{"formula": "self-trapped holes (a peroxide at charge +2) in amorphous In-Ga oxide (In:Ga = 3:1)", "case": "on atoms within a few Å of an O site at the top of the valence band, originally bonded to Ga at 1.81 Å, In at 2.08 Å, In at 2.09 Å", "xc": "DFT (r2SCAN)", "remark": "a learned potential made the glass; not checked against measurements, and a related check on crystals missed; a single hole may be bound too weakly; one site in one model", "(1+/2+) charge transition level below the CBM [eV]": 1.13, "(1+/2+) charge transition level above the VBM [eV]": 0.13}
{"formula": "Cl on O's site in amorphous InGaZnO4 of low density (5.53 g/cm³)", "case": "at an O site originally bonded to Ga at 1.81 Å, Ga at 1.90 Å, In at 2.14 Å", "xc": "HSE06 (relaxed in HSE06)", "remark": "a learned potential made the glass; not checked against measurements; one site in one model; the ion has left its site, so it's more like an interstitial near a neutral vacancy", "(1−/1+) charge transition level below the CBM [eV]": -0.41}
{"formula": "interstitial O in amorphous In-Ga-O with an In/Ga atomic ratio of 2/1", "case": "at a site where it rests at charge 0 as a peroxide ion, with O bonded to Ga at 1.98 Å, In at 2.30 Å, In at 2.32 Å, and O bonded to Ga at 2.13 Å, In at 2.13 Å", "xc": "HSE06 (relaxed in HSE06)", "remark": "a learned potential made the glass; not checked against measurements, and a related check on crystals missed; one site in one model", "(1−/0) charge transition level below the CBM [eV]": 0.45, "(2−/1−) charge transition level below the CBM [eV]": 1.41, "(2−/0) charge transition level above the VBM [eV]": 1.52, "(1−/0) charge transition level above the VBM [eV]": 2.00, "(2−/1−) charge transition level above the VBM [eV]": 1.04}
{"formula": "interstitial H in amorphous Ga-Zn-O with an Ga/Zn atomic ratio of 5/1", "case": "174-atom sample no. 7", "xc": "HISS", "remark": "a learned potential made the glass; not checked against measurements", "thermodynamic transition level (+1/-1) below EC (most favorable site per charge state, only hydride configurations at q = -1) [eV]": -0.06, "depth of the thermodynamic transition level ε(+1/-1) below the CBM, using the most stable site for each charge [eV]": 0.08}
{"formula": "O-site F dopant in amorphous InGaZnO (In/Ga/Zn = 5/1/6)", "case": "at an O site originally bonded to Zn at 1.97 Å, In at 2.05 Å, In at 2.12 Å, Zn at 2.33 Å", "xc": "DFT (r2SCAN)", "remark": "a learned potential made the glass; not checked against measurements; one site in one model; in a larger cell the conduction band may take its electrons; includes a lasting rearrangement of the glass", "(1−/1+) charge transition level below the CBM [eV]": -1.41}
{"formula": "an O vacancy in amorphous In-Ga-Zn oxide (In:Ga:Zn = 4:1:1)", "case": "174-atom sample no. 4", "xc": "DFT (r2SCAN)", "remark": "a learned potential made the glass; not checked against measurements; the RPA puts such levels lower in energy; corrected for the glass's own relaxation", "depth of the thermodynamic transition level ε(+2/0) below the CBM, using the most stable site for each charge [eV]": -0.84}
{"formula": "F on O's site in amorphous In-Ga-Zn oxide (In:Ga:Zn = 3:1:2)", "case": "at an O site originally bonded to Ga at 1.85 Å, Zn at 2.02 Å, Zn at 2.05 Å, In at 2.11 Å", "xc": "DD-PBE0", "remark": "a learned potential made the glass; not checked against measurements; one site in one model; the ion has left its site, so it's more like an interstitial near a neutral vacancy; includes a lasting rearrangement of the glass", "(1−/1+) charge transition level below the CBM [eV]": -0.46}
{"formula": "oxygen vacancy in amorphous In–Ga–Zn–O (In:Ga:Zn = 3:2:1)", "case": "174-atom sample no. 3", "xc": "hybrid DFT (HSE06)", "remark": "a learned potential made the glass; not checked against measurements; the RPA puts such levels lower in energy", "depth of the thermodynamic transition level ε(+2/0) below the CBM, using the most stable site for each charge [eV]": -0.39}
{"formula": "O-site N in amorphous In-Ga mixed oxide ([In]:[Ga] = 1:5)", "case": "at an O site originally bonded to Ga at 1.87 Å, Ga at 1.89 Å, In at 2.13 Å", "xc": "DD-PBE0", "remark": "a learned potential made the glass; not checked against measurements, and a related check on crystals missed; a single hole may be bound too weakly; one site in one model", "(0/1+) charge transition level below the CBM [eV]": 1.48, "(1−/0) charge transition level below the CBM [eV]": 1.72, "(0/1+) charge transition level above the VBM [eV]": 2.74, "(1−/0) charge transition level above the VBM [eV]": 2.50}
{"formula": "O-site N dopant in amorphous InGaZnO (In/Ga/Zn = 10/1/1)", "case": "at an O site originally bonded to In at 2.01 Å, In at 2.12 Å, In at 2.14 Å", "xc": "HISS", "remark": "a learned potential made the glass; not checked against measurements, and a related check on crystals missed; one site in one model", "(1−/1+) charge transition level below the CBM [eV]": 0.84, "(1−/1+) charge transition level above the VBM [eV]": 2.13}
{"formula": "O-site F in amorphous In-Zn mixed oxide ([In]:[Zn] = 1:2)", "case": "at an O site originally bonded to Zn at 1.92 Å, Zn at 1.99 Å, Zn at 2.08 Å, In at 2.10 Å", "xc": "DFT (r2SCAN)", "remark": "a learned potential made the glass; not checked against measurements; one site in one model; in a larger cell the conduction band may take its electrons; a lower form of another sort isn't counted", "(1−/1+) charge transition level below the CBM [eV]": -1.10}
{"formula": "O-site F in amorphous In-Zn mixed oxide ([In]:[Zn] = 5:1)", "case": "at an O site originally bonded to In at 2.06 Å, In at 2.13 Å, In at 2.24 Å", "xc": "HSE06 (relaxed in HSE06)", "remark": "a learned potential made the glass; not checked against measurements; one site in one model", "(1−/1+) charge transition level below the CBM [eV]": -1.58}